PBE0 predicts that FeIn8P7F48 (space group P1, no. 1) has a formation energy per atom of -2.56 eV per atom.